* amorphous InGaZnO4, O atom (bonded to 1 In and 2 Ga; 3.04 Å from the defect) at interstitial H (charge -1; as H on metal; nearest metals Ga at 1.9 Å, In at 1.9 Å, Ga at 3.2 Å, Ga at 3.2 Å and Ga at 3.4 Å): HSE06 on r2SCAN geometries (remark: such values missed their lab check; a learned potential made the glass; usually not the lowest form at this charge; includes a lasting rearrangement of the glass; the sign means little, as η is near 1) quadrupole coupling C_Q of ¹⁷O 3.54 MHz
* methyl-functionalized amorphous SiO2 (model of SiOCH) with 2.8 Si-CH3/nm² and 1.4 OH/nm², reaction OH* + benzotriazole → C6H4N3* + H2O, lateral cell area: 1.45 nm²: HSE06-D3(BJ)//r2SCAN+rVV10 (remark: r2SCAN+rVV10 missed its lab check on barriers; one patch of a glass that a learned potential made; the slab may have a lower form) activation barrier (from the adsorbed state) 1.50 eV, transition-state energy (relative to the separated reactants) 0.48 eV